Compound	Space group	Theory	Computed VBM–CBM gap [eV]
HfGeO4	P-421m	HSE06	4.4